Ca2Pd4ZnGe3 (space group P-4m2), Ag_Pd defect (site 1 of 3), 1 in every 16 substituted
functional: GGA-PBEsol
energy of substitution: 1.10 eV

AgPd2AuO4 (space group P2/m), N_O defect (3-fold site), 1 in every 12 substituted
functional: HSE
energy of substitution: 3.42 eV

Cd4ZnS5 (space group I-4), Br_S defect (next to 4 Cd), 1 in every 15 substituted
functional: r²SCAN
energy of substitution: 1.05 eV

AgCu8 (space group I4/mmm), In substituting for Ag, 1 in 5
functional: GGA-PBEsol
energy of substitution: -0.13 eV